Simulation summary

Li2ZrF6 in P-31m was studied in r2SCAN+rVV10, where its ΔEf equals -3.73 eV per atom.

Within r²SCAN, ThPd2 in Cmcm is found to have a mass per unit volume of 11.88 g/cm^3, an E_coh per atom of 5.60 eV per atom and a DOS at the Fermi level of 0.589 per eV per atom.